Computed values

[DFT (LDA)] In3AlAg4Sc4 [Imm2, #44]: density of states within about 0.4 eV of the Fermi level = 0.709 states/eV per atom
[DFT (PBEsol)] La4Pb3GeO4 [I4mm] (remark: doubtful): density of states within about 0.4 eV of the Fermi level = 0.321 states/eV per atom
[mBEEF] PdPt7Si4 [I-42m]: density of states within about 0.4 eV of the Fermi level = 0.254 states/eV per atom
[LDA (VWN)] Au8FeMnSc2 [I4/mmm, #139]: density of states within about 0.4 eV of the Fermi level = 0.562 states/eV per atom, spin polarisation near the Fermi level = -32.09 %, largest spin moment on one atom = 3.924 μB
[DFT (r2SCAN)] SnZr4Ge [Imma, #74]: density of states within about 0.4 eV of the Fermi level = 0.732 states/eV per atom, highest zone-centre vibration of the computed cell = 251.9 cm⁻¹, energy of mixing from Zr2Ge and Zr2Sn in the P4/nmm structure = 27.70 meV/atom
[DFT (r2SCAN)] Sn6VTa5 [C2/m, #12]: density of states within about 0.4 eV of the Fermi level = 0.531 states/eV per atom, highest zone-centre vibration of the computed cell = 250.4 cm⁻¹, energy of mixing from VSn and TaSn in the P6/mmm structure = 10.26 meV/atom
[OFR2] PtPdSr2Ge6 [Amm2, #38]: density of states within about 0.4 eV of the Fermi level = 0.328 states/eV per atom
[BEEF-vdW] HfTa2Cu [P4/mmm]: density of states within about 0.4 eV of the Fermi level = 0.989 states/eV per atom
[hybrid DFT (HSE06)] Al2Ga4HgAgY2 [C222, #21]: density of states within about 0.4 eV of the Fermi level = 0.229 states/eV per atom, highest zone-centre vibration of the computed cell = 299.5 cm⁻¹, energy of mixing from YAgGa2Al and YHgGa2Al in the I-4m2 structure = -11.99 meV/atom
[optPBE-vdW] Ga3NiZr2 [R-3m, #166]: density of states within about 0.4 eV of the Fermi level = 0.842 states/eV per atom
[DFT (LDA)] MoTa5 [P4/mmm, #123]: density of states within about 0.4 eV of the Fermi level = 1.155 states/eV per atom
[HISS] WMo2Ta3B6 [C2, #5]: density of states within about 0.4 eV of the Fermi level = 0.267 states/eV per atom
[optB88-vdW] AuCuVNb2 [I4mm, #107]: density of states within about 0.4 eV of the Fermi level = 0.712 states/eV per atom
[WC] TiNb2AlC2 [P63/mmc]: density of states within about 0.4 eV of the Fermi level = 0.310 states/eV per atom
[hybrid DFT (HSE06)] Al2HgZnSr [Cmcm, #63]: density of states within about 0.4 eV of the Fermi level = 0.315 states/eV per atom, highest zone-centre vibration of the computed cell = 253.8 cm⁻¹, energy of mixing from SrZn2Al2 and SrHg2Al2 in the I4/mmm structure = -10.89 meV/atom
[BLYP] Ta3NbAs4O4 [P1]: density of states within about 0.4 eV of the Fermi level = 0.390 states/eV per atom